With HSE06, we obtain for Ti₂TaIr in #131 (remark: doubtful: it includes the strain energy of another functional's geometry) an energy relative to the Ama2 structure of 3.48 meV/atom.
With rev-vdW-DF2+U, we obtain for CrBrI2 in Cmcm (remark: not the ground state; doubtful: it includes the strain energy of another functional's geometry) an energy relative to the Ama2 structure of -4.43 meV/atom.